At the r2SCAN level, H$_8$Li$_5$Mn [Cmmm, No. 65] shows an electron density of states mass of 5.2 m_e, an effective density of conduction states at 300 K of 3e+20 per cm³, a distance to the next conduction band of its spin of 0.13 eV, a hole mass of 24 m_e, a hole density of states mass of 9.1 m_e and an effective density of valence states at 300 K of 6.9e+20 per cm³.

According to r2SCAN, Rb3CaMg2F9 [P-3m1] has a formation energy of -3.61 eV per atom.